First-principles data

Crystal; Symmetry; Case; Theory; Remark; Formation energy [eV]
IrPdSi; F4̄3m, no. 216; neutral iridium antisite on the silicon site (IrSi), 48-atom supercell, referenced to the pure elements; HSE06; doubtful: it includes the strain energy of another functional's geometry; 4.94